Computed values

- amorphous In-Ga oxide (In:Ga = 2:1), In atom (bonded to 6 O; 3.02 Å from the defect) at interstitial H (charge -1; as H on metal; nearest metals In at 1.8 Å, In at 1.9 Å, In at 2.9 Å, In at 3.0 Å and Ga at 3.7 Å): DFT (r2SCAN) (remark: such values missed their lab check, which had only other elements; a learned potential made the glass; usually not the lowest form at this charge) ¹¹⁵In NQCC (C_Q) 175 MHz, η (EFG) 0.67
- amorphous In-Zn-O with In:Zn = 5:1, In atom (bonded to 6 O; 3.99 Å from the defect) at an O vacancy holding one H (charge -1; as H on metal; the missing O was bonded to 4 In; nearest metals In at 1.9 Å, In at 2.0 Å, In at 2.3 Å, In at 2.9 Å and Zn at 3.7 Å): DFT (r2SCAN) (remark: such values missed their lab check, which had only other elements; a learned potential made the glass; it may ionize in a larger cell; metals trap two of the electrons, and in HSE06 such forms are almost never as stable as charge +1) ¹¹⁵In NQCC (C_Q) 111 MHz, η (EFG) 0.44
- amorphous multicomponent oxide with In, Ga and Zn cations in a mole ratio of 2:3:1, In atom (with a share of the trapped electrons; neighbours O at 2.12, 2.25, 2.26 and 2.37 Å; nearest metal Ga at 2.51 Å; 3.59 Å from the defect) at interstitial H (charge -1; as a hydroxyl; nearest metals Zn at 2.3 Å, Zn at 2.4 Å, In at 2.6 Å, Ga at 2.6 Å and Ga at 2.7 Å): HSE06 on r2SCAN geometries (remark: such values missed their lab check, which had only other elements; a learned potential made the glass; metals trap two of the electrons, and in HSE06 such forms are almost never as stable as charge +1; includes a lasting rearrangement of the glass) ¹¹⁵In NQCC (C_Q) -532 MHz, η (EFG) 0.67
- amorphous multicomponent oxide with In, Ga and Zn cations in a mole ratio of 5:1:6, In atom (bonded to 4 O and 1 H; to 5 O without the defect; 1.87 Å from the defect) at interstitial H (charge -1; as H on metal; nearest metals Zn at 1.7 Å, In at 1.9 Å, Zn at 2.2 Å, Zn at 3.3 Å and In at 3.5 Å): HSE06 on r2SCAN geometries (remark: such values missed their lab check, which had only other elements; a learned potential made the glass; usually not the lowest form at this charge) ¹¹⁵In NQCC (C_Q) 356 MHz
- amorphous multicomponent oxide with In, Ga and Zn cations in a mole ratio of 3:2:1, In atom (with a share of the trapped electrons; neighbours O at 2.17, 2.19, 2.19 and 2.36 Å; nearest metal In at 2.88 Å; 2.01 Å from the defect) at an O vacancy holding one H (charge -1; as H on metal; the missing O was bonded to 3 In; nearest metals In at 1.9 Å, In at 2.0 Å, In at 2.4 Å, In at 3.0 Å and Ga at 3.5 Å): DFT (r2SCAN) (remark: such values missed their lab check, which had only other elements; a learned potential made the glass; metals trap two of the electrons, and in HSE06 such forms are almost never as stable as charge +1) ¹¹⁵In NQCC (C_Q) -237 MHz, η (EFG) 0.71
- amorphous In-Zn-O with In:Zn = 2:1, In atom (bonded to 6 O at 2.03 to 2.59 Å), defect-free, quenched sample 4: r2SCAN with semicore states (remark: such values missed their lab check, which had only other elements; a learned potential made the glass) ¹¹⁵In NQCC (C_Q) -360 MHz
- amorphous multicomponent oxide with In, Ga and Zn cations in a mole ratio of 10:1:1, In atom (bonded to 6 O; 3.49 Å from the defect) at interstitial H (charge -1; as H on metal; nearest metals In at 1.8 Å, Zn at 2.7 Å, In at 2.9 Å, In at 3.3 Å and Ga at 3.3 Å): LAK on r2SCAN geometries (remark: such values missed their lab check, which had only other elements; a learned potential made the glass; the structure isn't a minimum in HSE06; usually not the lowest form at this charge) ¹¹⁵In NQCC (C_Q) -393 MHz
- amorphous In-Zn-O with In:Zn = 1:1, In atom (bonded to 6 O; 2.59 Å from the defect) at an O vacancy holding two H (charge +2; as one H on metal and a hydroxyl; the missing O was bonded to 2 In and 2 Zn; nearest metals Zn at 1.9 Å, In at 2.1 Å, Zn at 2.6 Å, In at 3.0 Å and In at 3.6 Å): LAK on r2SCAN geometries (remark: such values missed their lab check, which had only other elements; a learned potential made the glass) ¹¹⁵In NQCC (C_Q) -216 MHz